DFT results

| compound | symmetry | system | functional | E_surf [J/m²] |
|---|---|---|---|---|
| Cr3Nb5Se20 | Pm | (10-2) surface | r2SCAN+rVV10 | 0.29 |